Calculated properties

Within CCSD(T)//ωB97X-D3(BJ), the gas-phase ion-pair formation e⁻ + MnCl2 → MnCl⁺ + Cl⁻ + e⁻ (remark: not checked against measurements) is found to have a thermochemical threshold energy at 0 K of 8.87 eV.
the gas-phase dissociative electron attachment e⁻ + SiMe3(OPh) → SiMe3⁻ + OPh was studied in ωB97M-V//ωB97X-D3(BJ) (remark: not checked against measurements), where its thermochemical threshold energy at 0 K equals 3.48 eV.
the gas-phase dissociative ionization e⁻ + Cu(dmap)2 → Cu(dmap)⁺ + dmap + 2 e⁻ (dmap: 1-dimethylamino-2-propoxo) was studied in ωB97M-V//ωB97X-D3(BJ) (remark: not checked against measurements), where its thermochemical threshold energy at 0 K equals 10.75 eV.
Within CCSD(T)//ωB97X-D3(BJ), the formation of the SiHF<sub>2</sub>⁺/Cl⁻ ion pair in electron collisions with free SiHF<sub>2</sub>Cl molecules (remark: not checked against measurements) is found to have a thermochemical threshold energy at 0 K of 9.84 eV.
Within B2GP-PLYP-D3(BJ)//ωB97X-D3(BJ), dissociative ionization of gas-phase CuHCl by electron impact to give CuCl⁺ + H + 2e⁻ (remark: not checked against measurements) is found to have a thermochemical threshold energy at 0 K of 10.95 eV.
the gas-phase dissociative ionization e⁻ + SnF2(OH)2 → SnF2(OH)⁺ + OH + 2 e⁻ was studied in ωB97M-V//ωB97X-D3(BJ) (remark: not checked against measurements), where its thermochemical threshold energy at 0 K equals 13.05 eV.
the gas-phase ion-pair formation e⁻ + Mo(CO)2 → Mo(CO)⁻ + CO⁺ + e⁻ was studied in r2SCAN-D4//ωB97X-D3(BJ) (remark: not checked against measurements; a ground state's spin is unsure), where its thermochemical threshold energy at 0 K equals 15.09 eV.
Within PBE0-D3(BJ)//ωB97X-D3(BJ), the gas-phase dissociative electron attachment e⁻ + Ti(OH)3 → Ti(OH)2 + OH⁻ (remark: not checked against measurements) is found to have a thermochemical threshold energy at 0 K of 3.38 eV.
Within B2GP-PLYP-D3(BJ)//ωB97X-D3(BJ), the gas-phase dissociative electron attachment e⁻ + Mg(OH)(OMe) → Mg(OH) + OCH3⁻ (remark: not checked against measurements) is found to have a thermochemical threshold energy at 0 K of 2.55 eV.
Within PBE0-D3(BJ)//ωB97X-D3(BJ), the gas-phase dissociative electron attachment e⁻ + Ru(acac)(cod) → Ru(acac)⁻ + cod (acac: acetylacetonato, cod: 1,5-cyclooctadiene) (remark: not checked against measurements) is found to have a thermochemical threshold energy at 0 K of 3.25 eV.
the formation of the GeF<sub>2</sub>Cl⁺/F⁻ ion pair in electron collisions with free GeF<sub>3</sub>Cl molecules was studied in CCSD(T)//ωB97X-D3(BJ) (remark: not checked against measurements), where its thermochemical threshold energy at 0 K equals 11.37 eV.
Within r2SCAN-D4//ωB97X-D3(BJ), dissociative ionization of gas-phase SiI<sub>2</sub> by electron impact to give SiI⁺ + I + 2e⁻ (remark: not checked against measurements) is found to have a thermochemical threshold energy at 0 K of 10.20 eV.
the gas-phase dissociative electron attachment e⁻ + AlCpMe2 → AlMe2 + Cp⁻ was studied in PBE0-D3(BJ)//ωB97X-D3(BJ) (remark: not checked against measurements), where its thermochemical threshold energy at 0 K equals 1.58 eV.
dissociative ionization of gas-phase InH<sub>3</sub>(AsH<sub>3</sub>) by electron impact to give InH<sub>2</sub>(AsH<sub>3</sub>)⁺ + H + 2e⁻ was studied in CCSD(T)//ωB97X-D3(BJ) (remark: not checked against measurements), where its thermochemical threshold energy at 0 K equals 8.98 eV.
the electron-capture-induced dissociation of vapor-phase Rh(OH) into OH and Rh⁻ was studied in r2SCAN-D4//ωB97X-D3(BJ) (remark: not checked against measurements; an atom's spin-orbit lowering may be too small), where its thermochemical threshold energy at 0 K equals 2.04 eV.
the CFCCF + F⁻ channel of DEA to gaseous C<sub>3</sub>F<sub>3</sub> (parent molecule: trifluoropropargyl radical) was studied in CCSD(T)//ωB97X-D3(BJ) (remark: not checked against measurements; a ground state's spin is unsure), where its thermochemical threshold energy at 0 K equals 1.22 eV.
the gas-phase dissociative ionization e⁻ + EtCOMe → CH3CHC(O)CH3⁺ (rearranged) + H + 2 e⁻ (parent molecule: 2-butanone) was studied in CCSD(T)//ωB97X-D3(BJ), where its thermochemical threshold energy at 0 K equals 10.84 eV.
Within CCSD(T)//ωB97X-D3(BJ), electron attachment to an isolated TeCl(SH) molecule with dissociation into neutral TeCl and the SH⁻ anion (remark: not checked against measurements) is found to have a thermochemical threshold energy at 0 K of -0.07 eV.
the gas-phase dissociative electron attachment e⁻ + AcOnBu → CH3C(O)OCH2⁻ + nPr (parent molecule: butyl acetate) was studied in r2SCAN-D4//ωB97X-D3(BJ) (remark: not checked against measurements), where its thermochemical threshold energy at 0 K equals 2.99 eV.
the CFI<sub>2</sub> + Cl⁻ channel of DEA to gaseous CFClI<sub>2</sub> was studied in ωB97M-V//ωB97X-D3(BJ) (remark: not checked against measurements), where its thermochemical threshold energy at 0 K equals -0.42 eV.
the gas-phase dissociative electron attachment e⁻ + Hf(NMe2)3(NEtMe) → Hf(NMe2)3⁻ + NEtMe was studied in r2SCAN-D4//ωB97X-D3(BJ) (remark: not checked against measurements), where its thermochemical threshold energy at 0 K equals 3.76 eV.
Within r2SCAN-D4//ωB97X-D3(BJ), the gas-phase dissociative ionization e⁻ + Pt(MeCp)Me → PtMe + MeCp⁺ + 2 e⁻ (remark: not checked against measurements; a ground state's spin is unsure) is found to have a thermochemical threshold energy at 0 K of 10.42 eV.
Within PBE0-D3(BJ)//ωB97X-D3(BJ), electron attachment to an isolated P(SH)<sub>2</sub> molecule with dissociation into neutral P(SH) and the SH⁻ anion (remark: not checked against measurements; a ground state's spin is unsure) is found to have a thermochemical threshold energy at 0 K of 0.61 eV.
the gas-phase dissociative electron attachment e⁻ + PhOMe → OPh + CH3⁻ (parent molecule: anisole) was studied in CCSD(T)//ωB97X-D3(BJ) (remark: not checked against measurements), where its thermochemical threshold energy at 0 K equals 2.70 eV.